Computed values

According to r2SCAN+rVV10 with HSE06 band edges, a Mo0.5W0.5S2/WTeS van der Waals heterostructure has a conduction-band edge of the top layer above that of the bottom layer of 0.355 eV.